Simulation summary

Within harmonic transition-state theory on r²SCAN+rVV10//rev-vdW-DF2, the reaction Ta((CH3)3CN)(N(CH3)2)3* → Ta(N(CH3)2)3* + (CH3)3CN* on Si-terminated TaSi2(10-12) (remark: the same calculation in rev-vdW-DF2 missed its lab check on barriers) is found to have a decadic logarithm of the forward rate coefficient in s⁻¹ at 200 °C of 0.9, a decadic logarithm of the forward rate coefficient in s⁻¹ at 300 °C of 2.9, a decadic logarithm of the forward rate coefficient in s⁻¹ at 400 °C of 4.3, a log10 of the reverse reaction rate per site in s⁻¹ at unit coverages and 300 °C of -10.9 and a log10 of the probability of reaction per surface impingement from the gas at 300 °C of 0.0.

Within optB88-vdW//rev-vdW-DF2, the reaction CH3C(CH2)NC(CH3)NC(CH2)CH3* → CH3C(CH2)NC(CH3)NCCH3* + CH2* on Ni-terminated δ-Ni2Si(100) (axes b < a < c) (remark: not checked against measurements) is found to have a ΔE_rxn (species adsorbed separately) of 1.23 eV.

Within HISS, K on Zn's site in wurtzite ZnO (net spin 1 μB at charge 0 and 0 μB at charge -1) is found to have a mass-weighted displacement ΔQ between charge states 0 and -1 of 3.19 amu^½ Å and a max. atomic displacement, 0/-1 of 0.21 Å.

the gas-phase reaction e + GaFI2 → GaI2 + F⁺ + 2e was studied in r²SCAN-D4//ωB97X-D3(BJ) (remark: not checked against measurements), where its thermochemical threshold at 0 K equals 22.51 eV.

Within HISS, arsenic at the silicon position (As_Si) in beta-Si3N4 (N↑ − N↓ equivalent to 1 μB at q = 0 and 0 μB at q = -1, higher-lying local minimum at q = 0) (remark: it has rearranged away from the named sites; one charge is never the lowest (negative U); such values missed their lab check) is found to have a spectral width of the emission at T = 0 K (e⁻ capture, initial q = 0) of 0.71 eV and an emission bandwidth at 0 K for hole capture by a center of charge -1 of 0.69 eV.

Within PBEsol ΔSCF on HSE06+D3(BJ) geometries, a Hf atom (bonded to 6 O at 1.98 to 2.32 Å; 4.9 Å into the amorphous HfO2 from the interface) in a stack of monolayer WSe2 capped with amorphous HfO2 (remark: atoms' shifts narrowly missed their lab check; one small model of the interface; the frozen core made Hf's shifts 21% too large in test molecules) is found to have a Hf 4f XPS peak shift towards higher binding energy from the average position inside the amorphous HfO2 of -0.30 eV, an initial-state Hf 4f CLS (vs. a-HfO2 interior average) of -0.31 eV and a ΔBE(Hf 4f) from final-state screening (vs. a-HfO2 interior average) of 0.01 eV.

Within ωB97M-V//ωB97X-D3(BJ), the gas-phase reaction e + AlFI → AlF + I⁺ + 2e (remark: not checked against measurements) is found to have a thermochemical threshold at 0 K of 11.54 eV.

the reaction TiCp2* → Ti(cyclo[CCHCHCHCH])(Cp)* + H* on Al-terminated Al3Ti(110) was studied in harmonic transition-state theory on rev-vdW-DF2 (remark: this method missed its lab check on barriers; the barrier may be too low, as DFT didn't follow the whole path), where its log10 of the reverse reaction rate per site in s⁻¹ at unit coverages and 300 °C equals 4.3.

An O atom (of a hydroxyl; neighbours Zn at 2.05 Å (which has 4 O), In at 2.21 Å (5 O), Zn at 2.21 Å (5 O); H at 0.986 Å; 0.99 Å from the defect) at interstitial H (charge -1; as a hydroxyl; nearest metals Zn at 2.5 Å, In at 2.7 Å, In at 2.8 Å, Ga at 2.9 Å and Zn at 2.9 Å) in amorphous phase of In-Ga-Zn-O with 2:2:1 cation stoichiometry was studied in r2SCAN (remark: such values missed their lab check; a learned potential made the glass; it may ionize in a larger cell; metals trap two of the electrons, and in HSE06 such forms are almost never as stable as charge +1; includes a lasting rearrangement of the glass), where its C_Q(¹⁷O) equals -5.45 MHz and its electric-field-gradient (EFG) asymmetry η equals 0.70.

Hydrogen at the sulfur position (H_S) in wurtzite CdS (space group P63mc) (Δμi = 0 for all elements, relative to the elemental phases) was studied in r²SCAN+rVV10 with HSE06 band edges (remark: not checked against measurements), where its ΔHf (EF = E_VBM + Eg/2) equals 2.47 eV and its q minimizing the formation energy E_f(q) at EF = Eg/2 above the VBM equals 1 e.

Within PBE0-D3(BJ)//ωB97X-D3(BJ), the gas-phase dissociative ionization e⁻ + C2F5I → C2F5⁺ + I + 2 e⁻ (parent molecule: pentafluoroiodoethane) is found to have a thermochemical threshold at 0 K of 11.43 eV.

An In atom (bonded to 6 O; 3.26 Å from the defect) at interstitial H (charge -1; as H on metal; nearest metals Zn at 1.8 Å, In at 2.0 Å, In at 2.1 Å, Zn at 3.2 Å and In at 3.3 Å) in amorphous In-Ga-Zn oxide (In:Ga:Zn = 10:1:1) was studied in r2SCAN (remark: not checked against measurements; a learned potential made the glass; usually not the lowest form at this charge; without the cell's charged background, about 0.2 eV higher per unit of positive charge; with the core hole its sign may differ), where its In 1s binding energy shift in the initial-state approximation, relative to the In mean in the pristine film equals -0.26 eV and its In 1s binding energy shift in the initial-state approximation, relative to the same atom without the defect equals -0.08 eV.